DFT results

crystal; space group; system; theory; remark; result; experiment
GeGa2O4; Ama2; +2% biaxial strain in the (010) plane, other dimensions held; PBEsol; -; "lowest optical phonon at the zone centre (negative if imaginary) 41.39 cm⁻¹; mean electronic relative permittivity 3.853; long-wavelength refractive index (mean over directions) 1.963"; -
monoclinic BiSc₆SbPS₃; C2; -; rev-vdW-DF2; doubtful: it includes the strain energy of another functional's geometry; energy of mixing from Sc6Bi2PS3 and Sc6Sb2PS3 in the C2/m structure 0.610 meV/atom; -
orthorhombic Zn₄Te₃Se; Amm2; -; PET-OMAD-S (machine-learned potential); doubtful: the cell is unstable against strain in DFT; "shear modulus (Hill average) 11.00 GPa; Young's modulus (Hill average) 30.61 GPa; Poisson's ratio (Hill average) 0.391; longitudinal speed of sound in a polycrystal 3.385 km/s; transverse speed of sound in a polycrystal 1.432 km/s; elastic Debye temperature 158.8 K"; -
tetragonal hafnium tin lead arsenide (Hf₄SnPbAs₆); I4̄2m; under biaxial strain of +0.8% in the (100) plane; r²SCAN; without LO-TO splitting; top optical phonon 234 cm-1; -
triclinic AlLuBr₂Cl₄; P1; -; HSE06+D3; -; mean distance from Br to its 2 nearest neighbours 2.624 Å; -
tetragonal Ba₄SbAs; P4/mmm; -; PBEsol; -; energy of formation -0.89 eV/atom; -
NiAuPb2; P-3m1; -3.6% biaxial strain in the (10-10) plane, other dimensions held; PET-MAD-S 1.6 (machine-learned potential); without LO-TO splitting; top optical phonon 249 cm-1; -
RbTlI2; R3m; -; PBEsol; -; elastic Debye temperature 97.67 K; -
HfTiSnO6; P312; -; r²SCAN; -; mean electron mass 0.92 m_e; -
tetragonal platinous sulfide; -; (110) in-plane biaxial strain of -2.4%, no out-of-plane cell relaxation; M08-HX; -; computed smallest direct gap 4.751 eV; unstrained PtS (tetragonal, B17, P42/mmc): optical gap 0.8 eV (polycrystal)
orthorhombic Au₂Na₄PSb; Amm2; -; r²SCAN; without LO-TO splitting; top optical phonon 319 cm-1; -
hexagonal yttrium selenide fluoride; P6₃/mmc; -; GW (G0W0 from r2SCAN); -; computed smallest direct gap 3.209 eV; -
BaAuGe; P-6m2; -; optB86b-vdW+U; -; "density of states within about 0.2 eV of the Fermi level 0.862 states/eV per atom; mean Fermi velocity 3.333 10⁵ m/s"; -
tetragonal lithium sodium molybdenum sulfide (LiNaMoS₄); I4̄; -; PBEsol; -; volume 28.1 Å³/atom; -
monoclinic HfNa₂BaSe₃S; Cm; -; HSE06; doubtful: it includes the strain energy of another functional's geometry; energy of formation -1.61 eV/atom; -
monoclinic vanadium molybdenum nitride (V₄Mo₂N₃); C2; -; HSE06; -; bulk modulus 317 GPa; -
trigonal sodium rhodium telluride (NaRhTe₂); P3̄m1; -; PET-MAD-S 1.6 (machine-learned potential); -; "lowest optical phonon at the zone centre (negative if imaginary) 111.7 cm⁻¹; mean lattice thermal conductivity at 300 K 4.920 W/(m K); lattice thermal conductivity across the c axis at 300 K 6.690 W/(m K); lattice thermal conductivity along the c axis at 300 K 1.380 W/(m K); mean lattice thermal conductivity at 300 K with a single isotope of each element 4.997 W/(m K)"; -
cubic manganese cadmium telluride (MnCd₃Te₄); P4̄3m; -; r²SCAN; not the ground state; mean electron mass 0.09 m_e; -
GaAl2NP2; Imm2; -; PBEsol+D3(BJ); -; energy of formation -0.60 eV/atom; -
monoclinic TiNb₄ intermetallic; C2/m; -; HSEsol; -; density of states within about 0.2 eV of the Fermi level 0.966 states/eV per atom; -
alpha-PbO2-type germanium(IV) oxide; -; under biaxial strain of -1.5% in the (001) plane; r²SCAN; -; "lattice constant a 4.246 Å; lattice constant b 5.246 Å; lattice constant c 4.821 Å; density 6.472 g/cm³; mean distance to the nearest neighbour 1.851 Å; shortest distance from O to its first shell of neighbours 1.851 Å"; unstrained GeO2 (tetragonal, P42/mnm): density 6.24 g/cm³
NaBaAs; F-43m; -; vdW-DF-C09; -; "shear modulus (Hill average) 9.52 GPa; Young's modulus (Hill average) 25.72 GPa; elastic constant C11 53.72 GPa; elastic constant C12 16.29 GPa; elastic constant C44 5.84 GPa"; -
Mo2In3Sb; Fmm2; -; HSE06; -; "density of states within about 0.2 eV of the Fermi level 0.254 states/eV per atom; shear modulus (Hill average) 62.64 GPa; Young's modulus (Hill average) 156.0 GPa; Poisson's ratio (Hill average) 0.245; longitudinal speed of sound in a polycrystal 4.639 km/s; transverse speed of sound in a polycrystal 2.695 km/s"; -
In3Al4P4As3; R3m; -; optB86b-vdW; -; computed smallest direct gap 0.869 eV; -